Na₂SeO₄ [Cmcm] (-0.75% uniaxial strain parallel to [010]) was studied in GGA-PBEsol, where its electron effective mass equals 0.55 m_0.